Simulation summary

1. ordered IrGe$_{0.25}$Si$_{0.75}$ in Pm: MACE-MPA-0 (machine-learned potential) K$_{0}$ 191 GPa
2. gallium(III) arsenide in P6$_{3}$/mmc: PET-OMAD-S (machine-learned potential) θ$_{D}$ from elastic constants 170.9 K [observed: GaAs (zincblende, F-43m): Debye temperature 340 K]
3. indium gallium oxide (InGaO$_{3}$) in R32, -2.4% equibiaxial strain in (0001): RPBE strain energy 14.79 meV/atom, ⟨σ$_{∥}$⟩ (tension positive) -8.356 GPa
4. SrCa2Ni3O6 in Cmmm: PBE ΔE$_{f}$ -1.79 eV per atom